{"compound": "Mg2BeC", "space_group": "R3m", "system": "spin-orbit: if heavy", "method": "phonons alone in r²SCAN, at 300 K", "phonon-limited resistivity at 300 K [μΩ cm]": 21.90, "mean free path of electrons at 300 K in r2SCAN, with any correction for spin-orbit coupling [nm]": 23.7}
{"compound": "scandium hafnium nitride Sc2HfN3", "space_group": "#164", "system": "spin-orbit: if heavy", "method": "the Boltzmann equation for a metal (on r²SCAN's electron-phonon coupling, with PBEsol's spin-orbit correction)", "phonon-limited resistivity at 300 K [μΩ cm]": 13.27, "phonon-limited resistivity at 300 K along the best direction in r2SCAN, with any correction for spin-orbit coupling [μΩ cm]": 12.04, "ratio of the highest to the lowest resistivity by direction in r2SCAN, with any correction for spin-orbit coupling": 1.38, "mean free path of electrons at 300 K in r2SCAN, with any correction for spin-orbit coupling [nm]": 11.7, "Drude lifetime of the electrons at 300 K in r2SCAN, with any correction for spin-orbit coupling [fs]": 12.9, "resistivity at 300 K of a square wire 8 nm wide in r2SCAN, with any correction for spin-orbit coupling [μΩ cm]": 28.8}
{"compound": "vanadium tungsten carbide VWC", "space_group": "#18", "system": "spin-orbit: if heavy", "method": "the Boltzmann equation for a metal (on r²SCAN's electron-phonon coupling, with PBEsol's spin-orbit correction)", "phonon-limited resistivity at 300 K [μΩ cm]": 37.83, "phonon-limited resistivity at 300 K along the best direction in r2SCAN, with any correction for spin-orbit coupling [μΩ cm]": 24.86, "ratio of the highest to the lowest resistivity by direction in r2SCAN, with any correction for spin-orbit coupling": 3.03, "mean free path of electrons at 300 K [nm]": 3.6, "Drude lifetime of the electrons at 300 K in r2SCAN, with any correction for spin-orbit coupling [fs]": 9.9, "resistivity at 300 K of a square wire 8 nm wide in r2SCAN, with any correction for spin-orbit coupling [μΩ cm]": 32.1}
{"compound": "LiTi2CO2", "space_group": "#164", "system": "spin-orbit: if heavy", "method": "phonons alone in r²SCAN, at 300 K", "phonon-limited resistivity at 300 K [μΩ cm]": 24.06, "mean free path of electrons at 300 K in r2SCAN, with any correction for spin-orbit coupling [nm]": 6.7}
{"compound": "ditantalum nitride", "space_group": "#164", "system": "spin-orbit: if heavy", "experimental value": "Ta2N (phase not stated): resistivity 263 μΩ cm (293 K)", "method": "the Boltzmann equation for a metal (on r²SCAN's electron-phonon coupling, with PBEsol's spin-orbit correction)", "phonon-limited resistivity at 300 K [μΩ cm]": 19.30, "phonon-limited resistivity at 300 K along the best direction in r2SCAN, with any correction for spin-orbit coupling [μΩ cm]": 13.52, "ratio of the highest to the lowest resistivity by direction in r2SCAN, with any correction for spin-orbit coupling": 1.82, "mean free path of electrons at 300 K in r2SCAN, with any correction for spin-orbit coupling [nm]": 5.5, "Drude lifetime of the electrons at 300 K in r2SCAN, with any correction for spin-orbit coupling [fs]": 6.7, "resistivity at 300 K of a square wire 8 nm wide in r2SCAN, with any correction for spin-orbit coupling [μΩ cm]": 22.5}
{"compound": "MnNi2Pt intermetallic", "space_group": "#123", "method": "phonons alone in PBEsol, with the spins held in order, at 300 K", "phonon-limited resistivity at 300 K [μΩ cm]": 7.41, "phonon-limited mean free path of electrons at 300 K [nm]": 15.0}
{"compound": "scandium zirconium nitride Sc3ZrN4", "space_group": "#221", "system": "spin-orbit: if heavy", "method": "phonons alone in r²SCAN, at 300 K", "phonon-limited resistivity at 300 K [μΩ cm]": 11.74, "mean free path of electrons at 300 K in r2SCAN, with any correction for spin-orbit coupling [nm]": 16.4}
{"compound": "lithium rhodium arsenide LiRh2As", "space_group": "#225", "system": "spin-orbit: if heavy", "method": "phonons alone in r²SCAN, at 300 K", "phonon-limited resistivity at 300 K [μΩ cm]": 16.88, "mean free path of electrons at 300 K in r2SCAN, with any correction for spin-orbit coupling [nm]": 15.7}